Calculated properties

compound & symmetry & system & theory & remark & result \\
\hline
VMo2 & Cmcm & (110) surface, 12.0 Å film & HSE06 hybrid DFT & doubtful: it includes the strain energy of another functional's geometry & E_surf 3.6 J/m^2 \\
C1 F2 Ti2 & - & neutral F vacancy in a sheet, 45 atoms per supercell, pure elements as reference & DFT (PBEsol) & - & E_f 5.4 eV \\
Zr2WVC4 & - & (11-20) film, about 8 Å thick & HSE06 hybrid DFT & - & computed energy band gap 0.0 eV \\
La2Rh3Ni & R-3m & - & optB88-vdW & - & N(E) within ~0.4 eV of EF 0.644 states/eV per atom \\
Ba1 O6 Ta4 & P4/mmm & Sr replacing Ba, 1 out of 4 & r2SCAN meta-GGA & - & a-axis length 4.179 Å; lattice constant c 8.148 Å; average distance from the dopant site to its 12 nearest neighbors 2.866 Å; change in average atomic volume -0.578 % \\
Cd4 Mg1 S6 Zn1 & P1 & - & DFT (PBEsol) & - & hole eff. mass (directional harmonic avg.) 0.356 mₑ; E_mix (ref. Cd2MgS3 and Cd2ZnS3, both Cc) 1.711 meV/atom \\
Al2 Co3 Ti2 & R3m & (11-20)-oriented surface, film thickness 5.5 Å & r2SCAN meta-GGA & doubtful: the cells may differ in a second way, such as a distortion that only some of them made, so their differences needn't come from the stated change & WF 3.6 eV \\
6H-Ba4Ta2O9 & P63/m & Ir replacing Ta, 1 out of 4 & r2SCAN meta-GGA & - & a-axis length 6.074 Å; lattice constant c 16.46 Å; average distance from the dopant site to its 3 nearest neighbors 1.922 Å; change in average atomic volume -1.237 % \\
Ca1 Rh1 Sb2 & R3m & (11-20)-oriented surface, film thickness 4.3 Å & mBEEF & - & N(E) within ~0.2 eV of EF 0.822 states/eV per atom \\
Hf2 O6 Ti1 & P42/mnm & - & MACE-MPA-0 (machine-learned potential) & without LO-TO splitting & highest-frequency Γ mode without LO–TO splitting 757 cm^-1 \\
YbZn2As2 & P-3m1 & (11-20) surface, 8.3 Å film & HISS & - & electron affinity (EA) 2.9 eV \\
chromium selenide bromide (CrSeBr) & P3m1 & - & DFT-LDA & - & formation energy -0.7 eV atom⁻¹ \\